At the HSE06 hybrid DFT level, RuMoZr2 (space group Fm-3m) shows an E_f of -0.32 eV atom⁻¹.
At the DFT-LDA level, RbBaBO3 (space group C2/m) (remark: doubtful: it includes the strain energy of another functional's geometry) shows an E_f of -2.68 eV atom⁻¹.
According to PET-OMat-S (machine-learned potential), InLaAl2Si (space group I4mm) (remark: doubtful: it relaxed to a cell whose proportions differ from the given one's by over 8%) has an E_f of -0.29 eV atom⁻¹.
At the PET-OMAD-S (machine-learned potential) level, Sn5CdS6 (space group C2/m) shows an E_f of -0.47 eV atom⁻¹.
At the r2SCAN meta-GGA level, MgPtPdSi (space group F-43m) shows an E_f of -0.64 eV atom⁻¹.
According to r2SCAN meta-GGA, BeCdZn2Te4 (space group R3m) has an E_f of -0.49 eV atom⁻¹.
According to HSE06 hybrid DFT, IrLu2MgO6 (space group R-3) has an E_f of -2.53 eV atom⁻¹.
At the DFT (PBEsol) level, AlInBeTe4 (space group I-4) shows an E_f of -0.33 eV atom⁻¹.
According to r2SCAN meta-GGA, Ag2Cu2MgSr (space group P-3m1) has an E_f of -0.08 eV atom⁻¹.
At the rVV10 level, AlZnCl4 (space group P-1) shows an E_f of -1.48 eV atom⁻¹.
At the MACE-MPA-0 (machine-learned potential) level, SiGe2 (space group Imm2) shows an E_f of 0.01 eV atom⁻¹.
According to DFT-LDA, Zn3CdMgS5 (space group R3m) has an E_f of -0.96 eV atom⁻¹.
At the optPBE-vdW level, MoTi4ZrN6 (space group P3m1) shows an E_f of -1.58 eV atom⁻¹.
At the r2SCAN meta-GGA level, ordered Hf0.5Ti0.5B2 (space group Pmmm) shows an E_f of -1.07 eV atom⁻¹.
At the DFT (PBEsol) level, In3Al2SbSe6 (space group C2/m) shows an E_f of -0.48 eV atom⁻¹.
According to HSE06 hybrid DFT, InLa7 (space group Fm-3m) (remark: doubtful: it includes the strain energy of another functional's geometry) has an E_f of -0.12 eV atom⁻¹.
According to PET-OMat-S+D3(BJ) (machine-learned potential), AlCd2AuS4 (space group I-42m) has an E_f of -0.67 eV atom⁻¹.
According to revTPSS, SrBaF2Br2 (space group P4mm) (remark: doubtful: it includes the strain energy of another functional's geometry) has an E_f of -3.18 eV atom⁻¹.
According to MS2, ZnRh3W2 (space group P4/mmm) has an E_f of -0.28 eV atom⁻¹.
According to PET-OMat-S (machine-learned potential), ordered PbSe0.5Te0.5 (space group P4/nmm) has an E_f of -0.47 eV atom⁻¹.
At the DFT-LDA level, InPdAu2Cu (space group P3m1) shows an E_f of 0.02 eV atom⁻¹.
According to r2SCAN meta-GGA, Lu4Ba3O9 (space group R32) has an E_f of -3.48 eV atom⁻¹.
According to HSE06 hybrid DFT, LuCdAsS (space group R3m) has an E_f of -0.99 eV atom⁻¹.
At the DFT-LDA level, LiBrF4 (space group I-4) (remark: doubtful: it includes the strain energy of another functional's geometry) shows an E_f of -1.83 eV atom⁻¹.
According to DFT (PBEsol), KAu2PSe4 (space group I222) has an E_f of -0.31 eV atom⁻¹.
According to r²SCAN+D3(BJ)-ATM+SOC, Ag3CuScMg (space group R3m) has an E_f of -0.11 eV atom⁻¹.
At the optB88-vdW level, BePbS2 (space group C2/m) (remark: doubtful: it includes the strain energy of another functional's geometry) shows an E_f of -0.66 eV atom⁻¹.
At the DFT (PBEsol) level, BiCaBS4 (space group C2/m) shows an E_f of -0.88 eV atom⁻¹.
According to r²SCAN+rVV10, RhMn2Ge (space group P4/mmm) has an E_f of -0.37 eV atom⁻¹.
At the PET-OMat-S (machine-learned potential) level, ordered GeS0.8Se0.2 (space group C2/m) shows an E_f of -0.20 eV atom⁻¹.
According to r²SCAN+rVV10, GaHgI (space group P3m1) has an E_f of -0.29 eV atom⁻¹.
According to mBEEF, Ca4PAsBr2 (space group P2/m) has an E_f of -1.77 eV atom⁻¹.